Computed values

Compound & Symmetry & System & Functional & Remark & Near-Fermi-level density of states (DOS, window half-width ≈ 0.2 eV) [states/eV per atom] \\
\hline
Hf2CBi & P63/mmc & - & PBEsol & - & 0.425 \\
In3AlP4 & R-3m & uniaxially strained by +3% along [0001] & LDA & doubtful & 0.513 \\